Calculated properties

monoclinic Li11MgNi4Ag2 (Cm) by DFT (r2SCAN) -> calculated electronic band gap 0.00 eV
BaAuNiSn2, slab cut parallel to the (100) plane, thickness t ≈ 9 Å (ordered-cell indices), In substitution at the outermost Sn sites by hybrid DFT (HSE06) -> calculated electronic band gap 0.00 eV